| Formula | Case | Method | Remark | Result |
|---|---|---|---|---|
| free-standing (010) slab of polar orthorhombic (Pca21) ZrO<sub>2</sub> with 8 cation layers | polar axis c, bare | r²SCAN+rVV10 | not checked against measurements | cation layer 1–2 spacing (surface layer = 1, avg. of both sides) 2.276 Å; cation layer 2–3 spacing (surface layer = 1, avg. of both sides) 2.712 Å; cation layer 3–4 spacing (surface layer = 1, avg. of both sides) 2.347 Å; cation layer 4–5 spacing (surface layer = 1, avg. of both sides) 2.706 Å |
| a free-standing (010) film of 6 cation layers cut from polar orthorhombic (Pca21) Hf0.5Zr0.5O2 | polar axis c, Hf and Zr in alternate planes, in-plane lattice relaxed, with areas as cut, bare | r²SCAN+rVV10 | not checked against measurements | cation layer 1–2 spacing (surface layer = 1, avg. of both sides) 2.261 Å; cation layer 2–3 spacing (surface layer = 1, avg. of both sides) 2.701 Å; cation layer 3–4 spacing (surface layer = 1, avg. of both sides) 2.324 Å |
| isolated slab with 8 metal-atom layers built from bulk P42/nmc HfO<sub>2</sub> in the (100) orientation | indexed on a 3.6 × 3.6 × 5.2 Å cell, with 1 H2O taken up on each face per 37 Å² cell | r²SCAN+rVV10 | not checked against measurements; it may have no barrier to the lower form; sensitive to the arrangement of H; only metastable | out-of-plane distance between metal-ion layers 1 and 2, numbered from the termination with the higher vacuum level 1.628 Å; out-of-plane distance between metal-ion layers 2 and 3, numbered from the termination with the higher vacuum level 1.859 Å; out-of-plane distance between metal-ion layers 3 and 4, numbered from the termination with the higher vacuum level 1.755 Å; out-of-plane distance between metal-ion layers 4 and 5, numbered from the termination with the higher vacuum level 1.831 Å; out-of-plane distance between metal-ion layers 5 and 6, numbered from the termination with the higher vacuum level 1.697 Å; out-of-plane distance between metal-ion layers 6 and 7, numbered from the termination with the higher vacuum level 2.004 Å |